DFT results

With PET-OMat-S (machine-learned potential), we obtain for a (110)-oriented surface of galena (PbS) (Fm-3m, No. 225) (8.5 Å film) a surface energy of 0.25 J/m2.
With rSCAN, we obtain for AlGaN$_{2}$(11-20) (R-3m, No. 166) (8.8 Å film) (remark: doubtful: it includes the strain energy of another functional's geometry) a surface energy of 2.72 J/m2.
Calculations on B2 ClK(110) (Pm-3m, No. 221) (8.1 Å film) with GGA-PBE yield a surface energy of 0.18 J/m2. Experimentally, ClK (Fm-3m) has a surface energy of 0.11 J/m² (298 K).
With GGA-PBEsol, we obtain for cubic F$_{2}$Sr(311) (Fm-3m, No. 225) (5.3 Å film) a surface energy of 1.09 J/m2. Measurements on F2Sr (fluorite, Fm-3m) find a surface energy of 0.42 J/m² (controlled cleavage).
With GGA-PBEsol, we obtain for HgMg$_{2}$SeTe$_{2}$(100) (Imm2, No. 44) (6.7 Å film) a surface energy of 0.32 J/m2.
With PBE+D3, we obtain for Cd$_{5}$STe$_{4}$(11-20) (R3m, No. 160) (9.0 Å film) (remark: doubtful: it includes the strain energy of another functional's geometry) a surface energy of 0.37 J/m2.
Calculations on orthorhombic LaO$_{3}$Ti(001) (Pnma, No. 62) (11.0 Å film) with GGA-PBE (remark: doubtful: it includes the strain energy of another functional's geometry) yield a surface energy of 1.12 J/m2.
Calculations on the (110) surface of B2 RuAl (Pm-3m) (10.5 Å film) with GGA-PBEsol yield a surface energy of 2.56 J/m2.
With WC, we obtain for AuCu3-type LaPb$_{3}$(111) (8.6 Å film) (remark: doubtful: it includes the strain energy of another functional's geometry) a surface energy of 0.59 J/m2.
Calculations on the (001) surface of Sn4Ge3 (C2/m) (12.3 Å film) with GGA-PBEsol yield a surface energy of 0.41 J/m2.
With PBE+D3, we obtain for antifluorite K$_{2}$S(111) (16.6 Å film) (remark: doubtful: it includes the strain energy of another functional's geometry) a surface energy of 0.27 J/m2.
With PET-MAD-S 1.6 (machine-learned potential), we obtain for FeSi-type OsSi(001) (4.8 Å film) a surface energy of 2.82 J/m2.
Calculations on STi(11-20) (P-6m2, No. 187) (8.1 Å film) with GGA-PBE (remark: doubtful: it includes the strain energy of another functional's geometry) yield a surface energy of 1.70 J/m2.
Calculations on BiMn(10-10) (P6$_{3}$/mmc, No. 194) (7.5 Å film) with MACE-MPA-0 (machine-learned potential) yield a surface energy of 0.70 J/m2.
With PET-OMat-S (machine-learned potential), we obtain for Mg$_{2}$N$_{4}$SiSn(100) (I-4, No. 82) (11.8 Å film) a surface energy of 2.65 J/m2.
Calculations on the (110) surface of rock-salt SrSe (Fm-3m) (13.2 Å film) with LAK (remark: doubtful: it includes the strain energy of another functional's geometry) yield a surface energy of 0.83 J/m2.
With GGA-PBE, we obtain for the (010) surface of In3AsSb2 (Imm2) (20.3 Å film) a surface energy of 0.35 J/m2.
Calculations on Al$_{3}$Ru$_{2}$(001) (I4/mmm, No. 139) (7.1 Å film) with GGA-PBEsol yield a surface energy of 1.50 J/m2.
Calculations on Al$_{2}$BaSi$_{2}$(010) (Pnma, No. 62) (6.4 Å film) with GGA-PBE yield a surface energy of 0.80 J/m2.
Calculations on AlInPSb(11-20) (R3m, No. 160) (6.4 Å film) with r²SCAN yield a surface energy of 0.69 J/m2.
Calculations on F$_{4}$NaY(11-20) (R-3m, No. 166) (5.7 Å film) with GGA-PBE (remark: doubtful: it includes the strain energy of another functional's geometry) yield a surface energy of 0.43 J/m2.
Calculations on NbNiSi(110) (F-43m, No. 216) (9.9 Å film) with GGA-PBEsol yield a surface energy of 2.01 J/m2.
With EAM (force field), we obtain for bcc Nb(111) (5.7 Å film) a surface energy of 2.46 J/m2. Experiment gives Nb (Im-3m) a mean surface energy of 2.1 J/m² (high temperature, printed temperature unit doubtful).
With GGA-PBEsol, we obtain for the (111) surface of fluorite-type CoSi2 (Fm-3m) (6.1 Å film) a surface energy of 1.65 J/m2.